1. monoclinic HfO₂ (P2₁/c), Sc-Ta pair (Sc_Hf–Ta_Hf), most stable geometry for each charge state: r2SCAN (remark: not checked against measurements) V_rel (q = 0) -3.6 Å3, dE_f/dε for biaxial strain in the (001) plane, tension positive, q = 0 63 meV/%, dE_f/dε (uniaxial stress ∥ [100], tensile ε > 0, q = 0) 17 meV/%
2. oxidative addition reaction NiCl₂ + SiHCl₃ → NiH(SiCl₃)Cl₂ in the gas phase: ωB97X-D3(BJ) transition-state entropy at 298 K and 1 bar (relative to the separated reactants, triplet path) -125.3 J/(mol K), zero-point contribution to the transition-state enthalpy (relative to the separated reactants, triplet path) -7.6 kJ/mol
3. 4H-CSi (P6₃mc), Si-site Mo (Mo_Si), 4H polytype, charge 0, spin 1, on the quasi-cubic site of Si, about C3v symmetry, nucleus: C with 3 Si at 1.86 to 1.87 Å and 1 Mo at 2.02 Å, 2.02 Å from the atom with the most spin, mean of 3 alike: r2SCAN on HSE06 geometries (remark: in a test radical the isotropic part was over 25% off the all-electron value) carbon-13 contact hyperfine coupling -8.82 MHz, dipolar ¹³C hyperfine coupling constant T (A∥ = a_iso + 2T) 0.57 MHz
4. GaP, N-vacancy pair (N_P–V_Ga), charge -1, spin 1, about C3v symmetry, nucleus: Ga with 4 P at 2.36 to 2.37 Å, 4.64 Å from the atom with the most spin, mean of 3 alike: DD-PBE0 on HSE06 geometries (remark: the isotropic part lacks core polarization) A_iso(⁶⁹Ga) -4.71 MHz, axial hyperfine coupling constant b of ⁶⁹Ga (with A∥ = a + 2b) -0.13 MHz